DFT results

silylated SiO₂ (α-cristobalite, (101) face) with 2.4 –OSi(CH₃)₃ and 2.4 residual OH per nm², C atom (in a molecule with no bond to the surface; bonded to 2 H, C and Si) of intact adsorbed Si(nPr)(OMe)3, coverage = 0.61/nm2
functional: r2SCAN+rVV10
remark: one of several forms of this termination
shortest C-H bond distance: 1.09 Å
C-H bond length (max): 1.10 Å
d_C-C: 1.53 Å
C-Si bond distance: 1.85 Å
height above the topmost non-hydrogen atom of the adsorbate-free surface: 1.6 Å

hydroxylated (1̄11) surface of monoclinic ZrO₂ with 4.5 bridging OH groups per nm², C atom (bonded to 3 H and In; 1.3 Å above the adsorbate-free surface's top heavy atom) of intact adsorbed InMe3, coverage = 0.75/nm2
functional: r2SCAN+rVV10
remark: a bond of the surface opens
shortest C-H bond distance: 1.09 Å
C-H bond length (max): 1.10 Å
C-In bond distance: 2.18 Å

amorphous Ta₂O₅ surface at a coverage of 4.7 OH per nm², C atom (in C8H26HfN4; bonded to 3 H and N; C-N 1.46 Å) of reacted Hf(NMe2)4 (turned into C8H26HfN4 (with H2 from the slab, on O)), coverage = 0.79/nm2
functional: r2SCAN+rVV10
remark: one small patch, and a learned potential made the glass; the surface is metastable, as it has a lower form; other products may be lower
shortest C-H bond distance: 1.09 Å
C-H bond length (max): 1.10 Å
height above the topmost non-hydrogen atom of the adsorbate-free surface: -1.2 Å

β-Si₃N₄(0001) slab terminated by 6.0 NH₂ and 6.0 NH per square nanometer of surface, C atom (in a molecule with no bond to the surface; bonded to 2 H, O and C; one of 4 alike) of intact adsorbed Si(OEt)4, coverage = 0.67/nm2
functional: r2SCAN+rVV10
shortest C-H bond distance: 1.09 Å
C-H bond length (max): 1.10 Å
C-O bond distance: 1.44 Å
d_C-C: 1.51 Å
height above the topmost non-hydrogen atom of the adsorbate-free surface: 2.7 Å